Calculated properties

PBEsol+DMFT gives the (101) surface of Hf4TiZn5 (P4/mmm) (6.3 Å film) a calculated band gap of 0.00 eV.
HSE06+D3(BJ) gives AlGaGe2Se2 (P2/m) a calculated band gap of 1.26 eV.
r²SCAN+D3(BJ) predicts that a sheet of ordered InSe₀.₅S₀.₅ (No. 44) (2 ML) has a calculated band gap of 1.67 eV.
HSE06 predicts that Al₂Ge₂Sr₃(010) (No. 71) (slab thickness = 4.8 Å) has a calculated band gap of 0.00 eV.
LDA predicts that CsKPtTe₂ (No. 44) has a calculated band gap of 0.77 eV.
PBEsol predicts that the (010) surface of Pd13Ni2 (P-1) (12.6 Å film) has a calculated band gap of 0.00 eV.
When Pd2SnTm (Fm-3m) is measured, the band gap is 0 eV (D0_3 (BiF3 type), a metal, no gap). r2SCAN predicts that L21 Pd₂SnTm has a calculated band gap of 0.00 eV.
GAM predicts that barium zincate (No. 33) has a calculated band gap of 2.54 eV.
r²SCAN+SOC predicts that Ag₂Sn(100) (No. 139) (slab thickness = 5.5 Å) has a calculated band gap of 0.00 eV.
rev-vdW-DF2 gives Al₅AuRu₄(101) (No. 123) (slab thickness = 8.9 Å) a calculated band gap of 0.00 eV.
HSE12 predicts that BiO₂Sc₂(101) (No. 139) (slab thickness = 7.0 Å) has a calculated band gap of 0.00 eV.
HSE12s gives strontium metasilicate(010) (No. 33) (slab thickness = 22.5 Å) a calculated band gap of 5.59 eV.